First-principles data

Within HSE03, an isolated sheet of SbBO3 (P-1) (2 layers) is found to have a CBM depth below vacuum of 2.36 eV.